First-principles data

tetragonal VAu₆Ni (P4/mmm)
functional: WC
remark: doubtful: it includes the strain energy of another functional's geometry
formation energy per atom: 0.1 eV atom⁻¹

TiNbWRu3 (P4mm)
functional: PET-MAD-S 1.6 (machine-learned potential)
formation energy per atom: -0.3 eV atom⁻¹

CIN (R3m)
functional: RPA@r²SCAN
formation energy per atom: 0.5 eV atom⁻¹
experimental value: formation enthalpy = 166.2 kJ/mol (298 K)

hexagonal Mg₃RuPd₂Si₃ (P-62m)
functional: DFT (r2SCAN)
formation energy per atom: -0.5 eV atom⁻¹

tetragonal YCu₂Sn₂ (P4/nmm)
functional: DFT (r2SCAN)
formation energy per atom: -0.4 eV atom⁻¹

orthorhombic Co₆Sn₅Al (Cmmm)
functional: DFT (r2SCAN)
formation energy per atom: 0.1 eV atom⁻¹

tetragonal LuPd₄ (I4/m)
functional: PET-OMAD-S (machine-learned potential)
formation energy per atom: -0.5 eV atom⁻¹

Sc3S (R-3c)
functional: DFT-PBEsol
formation energy per atom: -0.9 eV atom⁻¹

cubic HfNb₃Co₈Al₄ (Pm-3m)
functional: DFT (r2SCAN)
remark: doubtful: it includes the strain energy of another functional's geometry
formation energy per atom: -0.5 eV atom⁻¹

C13H10N4S5 (C2)
functional: r²SCAN+D3(BJ)
formation energy per atom: 0.1 eV atom⁻¹

tetragonal ordered Ba₀.₅Sr₀.₅AuSF (P4mm)
functional: DFT (r2SCAN)
formation energy per atom: -2.1 eV atom⁻¹

monoclinic CaTa₂O₆ (C2/m)
functional: DFT-PBEsol
formation energy per atom: -3.1 eV atom⁻¹

trigonal Ta₂MoSe₄Te₂ (P3m1)
functional: rVV10
formation energy per atom: -0.5 eV atom⁻¹

orthorhombic WRu₆Ti₅ (Cmmm)
functional: DFT (r2SCAN)
formation energy per atom: -0.7 eV atom⁻¹

orthorhombic Mn₃Co₅ (Pmm2)
functional: MACE-MPA-0 (machine-learned potential)
formation energy per atom: 0.0 eV atom⁻¹

cubic PdCu₄Ag (F-43m)
functional: DFT (LDA)
formation energy per atom: 0.0 eV atom⁻¹

Ir8Li3ZnGe4 (I4/mmm)
functional: DFT-PBEsol
formation energy per atom: -0.2 eV atom⁻¹

rhombohedral Pb₃CdS₂Se₂ (R3m)
functional: hybrid DFT (HSE06)
formation energy per atom: -0.6 eV atom⁻¹

VNiSi3 (Cmmm)
functional: DFT-PBEsol
formation energy per atom: -0.2 eV atom⁻¹

rhombohedral Pb₄Si₃ (R3m)
functional: SevenNet-0 (machine-learned potential)
formation energy per atom: 0.5 eV atom⁻¹

rhombohedral Ra₄SrTe₅ (R-3m)
functional: PET-MAD-S 1.6 (machine-learned potential)
formation energy per atom: -1.9 eV atom⁻¹

rhombohedral Hg₄SnS₃Te₂ (R3m)
functional: rev-vdW-DF2
formation energy per atom: -0.1 eV atom⁻¹

triclinic ordered RuAsTe₀.₅Se₀.₅ (P-1)
functional: DFT (r2SCAN)
formation energy per atom: -0.5 eV atom⁻¹

1T-NbSe₂
functional: PET-OMAD-S (machine-learned potential)
remark: doubtful: it includes the strain energy of another functional's geometry
formation energy per atom: -0.9 eV atom⁻¹

monoclinic ordered Cd₀.₈Mg₀.₂S₀.₂Te₀.₈ (Cm)
functional: DFT (LDA)
remark: doubtful: it includes the strain energy of another functional's geometry
formation energy per atom: -0.5 eV atom⁻¹

monoclinic Li₃NiH₆ (C2/m)
functional: PET-OMat-S (machine-learned potential)
formation energy per atom: -0.2 eV atom⁻¹

rhombohedral Y₆NbSe₁₂ (R-3)
functional: SOGGA
remark: doubtful: it includes the strain energy of another functional's geometry
formation energy per atom: -1.5 eV atom⁻¹

trigonal FrKNaBi (P-3m1)
functional: hybrid DFT (HSE06)
formation energy per atom: -0.4 eV atom⁻¹

cubic VGa₁₂ (Im-3)
functional: TM
remark: doubtful: it includes the strain energy of another functional's geometry
formation energy per atom: -0.1 eV atom⁻¹

rhombohedral Ru₂Co₃Si₁₀ (R-3m)
functional: DFT-PBEsol
formation energy per atom: -0.5 eV atom⁻¹

InAl3Te4 (P63mc)
functional: rev-vdW-DF2
formation energy per atom: -0.3 eV atom⁻¹

trigonal NbTi₂O₆ (P-31m)
functional: DFT-PBEsol
remark: doubtful
formation energy per atom: -3.0 eV atom⁻¹